Computed values

TiGeO$_{4}$ (P$\bar{4}$2$_{1}$m); SevenNet-l3i5 (machine-learned potential); volume 10.2 Å³/atom